Simulation summary

Compound, Symmetry, System, Method, Remark, Initial-state B 1s binding-energy shift from the perfect crystal (mean over 2 atoms 2.2 Å from the defect's centre) [eV], Initial-state B 1s binding-energy shift from the perfect crystal (mean over 2 atoms 2.7 Å from the defect's centre) [eV], Initial-state B 1s binding-energy shift from the perfect crystal (mean over 2 atoms 3.0 Å from the defect's centre) [eV], Initial-state B 1s binding-energy shift from the perfect crystal (one atom 3.1 Å from the defect's centre) [eV], Initial-state B 1s binding-energy shift from the perfect crystal (mean over 2 atoms 3.4 Å from the defect's centre) [eV]
h-BN, P63/mmc, "Al on B's site next to C on N's site, at the measured lattice, charge +1", DFT-r2SCAN, "such values missed their lab check, which had only other elements", 0.51, 0.54, 0.63, 1.53, 1.50